{"compound": "AlCoU", "space_group": "P-62m", "system": "under biaxial strain of +1.5% in the (0001) plane", "method": "GGA-PBEsol", "lattice parameter a [Å]": 6.538, "unit-cell edge length c [Å]": 3.928, "volumetric mass density [g/cm³]": 11.10, "average distance from each atom to its closest neighbor [Å]": 2.601, "smallest first-neighbour distance of aluminum [Å]": 2.496, "longest center-to-vertex distance in the Al coordination polyhedron [Å]": 3.107, "expt.": "unstrained AlCoU (Fe2P type, P-62m): a = 6.686 Å"}
{"compound": "AgBi2F8", "space_group": "C2/m", "system": "under 15 GPa", "method": "r²SCAN", "lattice parameter a [Å]": 13.33, "unit-cell parameter b [Å]": 3.686, "unit-cell edge length c [Å]": 5.511, "volumetric mass density [g/cm³]": 8.901, "average distance from each atom to its closest neighbor [Å]": 2.258, "smallest first-neighbour distance of fluorine [Å]": 2.213}
{"compound": "Ge4SnTe5", "space_group": "Cm", "system": "-1% strain applied along the [100] axis", "method": "GGA-PBEsol", "lattice parameter a [Å]": 7.369, "unit-cell parameter b [Å]": 4.215, "unit-cell edge length c [Å]": 17.53, "volumetric mass density [g/cm³]": 6.442, "average distance from each atom to its closest neighbor [Å]": 2.861, "smallest first-neighbour distance of tellurium [Å]": 2.838}
{"compound": "Cl16Ge3Sn3", "space_group": "P1", "system": "+1.5% strain applied along the [100] axis", "method": "r2SCAN+rVV10", "lattice parameter a [Å]": 6.424, "unit-cell parameter b [Å]": 6.946, "unit-cell edge length c [Å]": 13.10, "volumetric mass density [g/cm³]": 3.286, "average distance from each atom to its closest neighbor [Å]": 2.357, "smallest first-neighbour distance of germanium [Å]": 2.189}